First-principles data

(Sc, F) co-substituted perovskite SrZrO3 (1 Sc on Zr sites and 1 F on O sites per 8 formula units), zero-stress geometry in P1, lowest-energy atomic arrangement found, axes chosen so that a_pc ≤ b_pc ≤ c_pc by PBEsol on r2SCAN+rVV10 geometries (remark: not checked against measurements) → mean Born effective charge of F along a -1.31 e, mean Born effective charge of F along b -1.21 e, mean Born effective charge of F along c -2.30 e